DFT results

According to DFT-HSE06, Sr incorporated on the Hf sublattice adjacent to Ti incorporated on the Hf sublattice in HfO2 (hafnia) (No. 29) (remark: the host may rearrange around Sr_Hf–Ti_Hf(0)) has a (0/2−) defect level above the top of the valence band of 1.40 eV and a (0/2−) defect level below the bottom of the conduction band of 4.68 eV.